{"formula": "Ti(C₂H₅)F₃* → Ti(C₂H₄)F₃* + H* on the Al-terminated Al₃Ti(110) surface", "xc": "harmonic transition-state theory on RPBE//rev-vdW-DF2", "remark": "the barrier may be too low, as DFT didn't follow the whole path", "log10 of the forward rate constant in s⁻¹ (200 °C)": 6.8, "log10 of the forward rate constant in s⁻¹ (300 °C)": 7.9, "log10 of the forward rate constant in s⁻¹ (400 °C)": 8.7, "log10 of the backward rate constant in s⁻¹ (300 °C, per site at unit coverages)": 12.6}
{"formula": "baddeleyite-type HfO₂", "case": "point defect Re(Hf), μ_tot(q = 0) = 3 μB, μ_tot(q = -1) = 2 μB", "xc": "DD-r2SCAN", "mass-weighted displacement ΔQ between the charge states (0/-1) [amu^½ Å]": 1.52, "largest displacement of an atom between the charge states (0/-1) [Å]": 0.14}
{"formula": "non-crystalline Si₃N₄ with 4.3 surface NH₂ and 4.3 surface NH per square nanometer", "case": "reaction RuCpEt(CO)2 → Ru(C5H5)Et(CO)* + CO (RuCpEt(CO)2 = dicarbonyl(cyclopentadienyl)(ethyl)ruthenium), surface cell area 1.16 nm², p = 10 Pa", "xc": "transition-state theory on HSE06-D3(BJ)//r2SCAN+rVV10", "remark": "r2SCAN+rVV10 missed its lab check on sticking probabilities; an approximate top, which may be no true saddle; its edge-sharing tetrahedra may be unusually reactive; one patch of a glass that a learned potential made; the slab has a lower form; with estimated vibrations", "log10 of the net rate per site in s⁻¹, ignoring competing reactions (150 °C)": -16.9, "log10 of the net rate per site in s⁻¹, ignoring competing reactions (250 °C)": -13.8, "log10 of the net rate per site in s⁻¹, ignoring competing reactions (350 °C)": -11.6, "log10 of the net rate per site in s⁻¹, ignoring competing reactions (450 °C)": -10.1}
{"formula": "Zn and Si co-doped wurtzite GaN (16.7% and 16.7% of cation sites, respectively)", "case": "σ = 0, single SQS configuration, Ga₃₂Zn₈Si₈N₄₈", "xc": "HSE06", "remark": "not checked against measurements", "electromechanical coupling kt² [%]": 1.3}
{"formula": "gaseous Rh(acac)(NH2)2", "case": "acac: acetylacetonate", "xc": "ωB97X-D3(BJ)", "dipole moment [D]": 1.07}
{"formula": "N on O's site in amorphous In-Ga-Zn oxide (In:Ga:Zn = 1:2:1)", "case": "mean over sites", "xc": "HSE06 (relaxed in HSE06)", "remark": "a learned potential made the glass; not checked against measurements, and a related check on crystals missed", "effective correlation energy U [eV]": 0.05}
{"formula": "amorphous In-Ga oxide (In:Ga = 1:2)", "case": "O atom (bonded to 3 Ga at 1.83 to 2.06 Å), defect-free, quenched sample 2", "xc": "r2SCAN", "remark": "such values missed their lab check; a learned potential made the glass", "quadrupole coupling C_Q of ¹⁷O [MHz]": 5.12, "field-gradient asymmetry η": 0.36}
{"formula": "monoclinic (P21/c) ZrO2 with K on 6.25% of the cation sites and compensating vacancies on 4.69% of the O sites", "case": "stress-free, one quasi-random Zr30K2O61 cell", "xc": "r2SCAN+rVV10", "mean Bader charge of K [e]": 0.82, "mean Bader charge of Zr [e]": 2.67, "mean Bader charge of O [e]": -1.34}
{"formula": "the gas-phase reaction ZnH(CF3) → Zn + CHF3", "xc": "PBE0-D3(BJ)", "remark": "not checked against measurements", "activation enthalpy at 298 K (one step) [kJ/mol]": 310.6, "activation entropy at 298 K and 1 bar (one step) [J/(mol K)]": 28}
{"formula": "amorphous H₁₂Si₁₀₈ (a-Si:H, 10 at.% H)", "case": "reaction Si-Si + NH3 → Si-NH2 + H-Si of one molecule with one Si-Si bond, 3-bond average, typical sites", "xc": "rev-vdW-DF2 on r2SCAN+rVV10 geometries", "remark": "barely checked against measurements; a learned potential made the glass; probably about 0.2 eV too low, to judge by coupled cluster on molecules; many such bonds gave no path; at some sites a higher saddle may lie on the way; at some sites it includes the molecule's move from another atom, where it may react more easily", "activation barrier (from the molecule's lowest state beside the bond) [eV]": 2.39}
{"formula": "lone Ir atom on a substrate-free h-BN monolayer with a four-atom hole left by taking out one N and its three nearest neighbours", "xc": "r2SCAN+rVV10", "remark": "this method missed its lab check", "binding energy (at its deepest site, against the free atom, positive if bound) [eV]": 8.85, "energy relative to bulk Ir (at its deepest site) [eV]": -1.26, "energy relative to an adatom on the pristine sheet (at its deepest site) [eV]": -7.78}
{"formula": "(CH₃)₂NNH₂/W(110)", "xc": "RPBE//rev-vdW-DF2", "remark": "the same calculation in rev-vdW-DF2 missed its lab check on binding energies", "harmonic free energy of adsorption at 10 Pa (200 °C) [eV]": 0.67, "harmonic free energy of adsorption at 10 Pa (300 °C) [eV]": 0.95, "harmonic free energy of adsorption at 10 Pa (400 °C) [eV]": 1.22}
{"formula": "the gas-phase ion-pair formation e⁻ + SnCl3(NSi2H6) → SnCl2(NSi2H6)⁺ + Cl⁻ + e⁻", "xc": "ωB97M-V//ωB97X-D3(BJ)", "remark": "not checked against measurements", "thermochemical threshold energy at 0 K [eV]": 7.97}
{"formula": "non-crystalline Ga-Zn oxide of metal composition Ga:Zn = 2:1", "case": "O atom (bonded to 2 Ga and 2 Zn at 1.89 to 2.20 Å), pristine, quenched model 2", "xc": "r2SCAN with semicore states", "remark": "such values missed their lab check; a learned potential made the glass", "quadrupole coupling C_Q of ¹⁷O [MHz]": 2.91}
{"formula": "atomic O adsorbed on Si-terminated RhSi(011) (MnP structure type, axes b < a < c)", "case": "slab area 1.58 × 10⁻¹⁴ cm² per cell", "xc": "rev-vdW-DF2", "work function (0.6 per nm²) [eV]": 5.10, "mean Bader charge per adsorbate (0.6 per nm²) [e]": -1.29}
{"formula": "AlN", "sg": "P6₃mc, #186", "case": "Al-site Si at an a-type TED, Burgers vector 1/3⟨11-20⟩, line along [0001], glide plane (1-100), core structure: 4 ring, one defect per 10.0 Å of line", "xc": "r2SCAN", "remark": "this method missed its lab check in Si; the clean core has a lower form, which was corrected for", "binding energy to the dislocation (positive if they attract, Fermi level 0.56 eV above the valence band) [eV]": 0.84, "binding energy to the dislocation (positive if they attract, Fermi level 3.09 eV above the valence band) [eV]": 1.22}